Computed values

hybrid DFT (HSE06) run on amorphous La2Si2O7, Nb on La's site, mean over sites (remark: this method missed its lab check; a learned potential made the glass) finished: vertical level position in the gap measured from EV, charge change +2 to +1 = 4.71 eV, unrelaxed charge transition level, energy below E_CBM, +2 → +1 in the +2 geometry = 1.12 eV, vertical level position in the gap measured from EV, charge change +1 to +2 = 1.78 eV, unrelaxed charge transition level, energy below E_CBM, +1 → +2 in the +1 geometry = 4.06 eV, vertical level position in the gap measured from EV, charge change +1 to 0 = 5.40 eV, unrelaxed charge transition level, energy below E_CBM, +1 → 0 in the +1 geometry = 0.46 eV